{"compound": "hexagonal intermetallic SrZn5", "space_group": "P6/mmm, #191", "system": "point defect Cu_{Zn} (6-fold site), 1 in 30", "method": "PBEsol", "substitution energy [eV]": 0.16}
{"compound": "tetragonal intermetallic V3Mn2Fe", "space_group": "P4/mmm, #123", "system": "point defect Cr_{Mn}, 1 in 8", "method": "PBEsol", "substitution energy [eV]": 0.21}